We ran PBE+D3(BJ) on SnSi4C5 (#160) (remark: doubtful: it includes the strain energy of another functional's geometry) and found that its heat of formation is 0.03 eV atom⁻¹. We ran MACE-MPA-0 (machine-learned potential) on Zn2SSe (#160) and found that its heat of formation is -0.76 eV atom⁻¹. We ran DFT (PBEsol) on TlInV2O6 (#146) and found that its heat of formation is -1.63 eV atom⁻¹. We ran r2SCAN meta-GGA on GaAlS3 (#9) and found that its heat of formation is -1.04 eV atom⁻¹.